Simulation summary

## FeCo2Pt (P4/mmm), zinc replacing iron, x_Zn = 12.5%
DFT (r2SCAN) results
D(E) averaged from about 0.4 eV below to about 0.4 eV above EF: 0.703 states/eV per atom
spin polarization near the Fermi level: -64.92 %
total spin magnetic moment of the cell: 53.44 Bohr magnetons
max. atomic spin moment ms: 3.087 Bohr magnetons